Simulation summary

DD-PBE0 on HSE06 geometries gives Mg on In's site next to Si on In's site in bixbyite In2O3 (space group Ia-3) (charge +1, spin 1/2, on the In site with 6 O at a mean 2.18 Å and the In site with 6 O at a mean 2.19 Å, about C1 symmetry, nucleus: In with 6 O at 2.13 to 2.34 Å, 2.13 Å from the atom with the most spin) (remark: a lower, rearranged state exists; the isotropic part lacks core polarization) an isotropic hyperfine coupling constant a_iso for ¹¹⁵In of -124 MHz and a ¹¹⁵In dipolar hyperfine coupling T (A∥ = A_iso + 2T) of -2.75 MHz.